According to DFT (PBEsol), the bcc W Σ5 (310)[001] symmetrical tilt grain boundary containing Mg (1.26 solute atoms per nm²) (remark: the same calculation in r2SCAN missed its lab check) has a minimum segregation energy over all sites, relative to the most stable bulk W site (negative if bound) of -0.23 eV.